DFT results

## amorphous SiO2 with 4.1 OH per nm², (cyclopentadienyl)tris(dimethylamido)hafnium adsorbed on a full inhibitor layer of methanesulfonic acid (bound by MeSO3H + OH* → CH3SO3* + H2O; 3.4 per nm²), less one molecule per cell,, 1.45 nm² cell, gas at 10 Pa
transition-state theory on rev-vdW-DF2//r²SCAN+rVV10 results
remark: not checked against measurements; one patch of a glass that a learned potential made; the slab has a lower form; with estimated vibrations
log₁₀ of the equilibrium fractional surface coverage of the undissociated molecule at 250 °C, reactions excluded: -9.5